MoCo₂Al (#123) | GAM | DOS near EF (about ±0.4 eV): 0.681 states/eV per atom
Ca₆MoO₈ (#139), In(Ca) center, 1-in-12 replacement | hybrid DFT (HSE06) | DOS near EF (about ±0.4 eV): 0.118 states/eV per atom | spin polarization near the Fermi level: 96.31 % | net spin magnetic moment per cell: 5 Bohr magnetons | maximum atom-resolved spin moment: 1.649 Bohr magnetons
Mg₂Rh₄SnGe (#123), neutral Mg(Sn) center, 32-site supercell | DFT-PBEsol | DOS near EF (about ±0.4 eV): 0.305 states/eV per atom
Cd3PbSSeTe2 (Fmmm) | DFT (r2SCAN) | DOS near EF (about ±0.4 eV): 0.182 states/eV per atom